Compound & Symmetry & Case & Functional & Result \\
\hline
SrPb$_{2}$F$_{6}$ & No. 71 & - & HSE06 & static ε$_{r}$ 25.1 \\
tetragonal KN3 & I4/mcm & temperature: 300, bands: hse06, carriers: holes, doping: 19 & AMSET (r2SCAN's bands fitted to HSE06's, with spin-orbit coupling) & μ$_{p}$ at 300 K from AMSET 2 cm² V⁻¹ s⁻¹; hole mobility μ$_{h}$ at 300 K along the second-highest-mobility axis (AMSET) 2 cm² V⁻¹ s⁻¹; polar optical phonon (POP) fraction of intrinsic hole scattering at 300 K 99 %; 1/τ$_{POP}$ (holes, pure crystal, 300 K) 587.7 per ps; μ$_{p}$ from AMSET at 300 K and 10¹⁹ holes/cm³ 2 cm² V⁻¹ s⁻¹; electrical conductivity σ computed with AMSET for 10¹⁹ cm⁻³ hole doping at 300 K 4 S/cm \\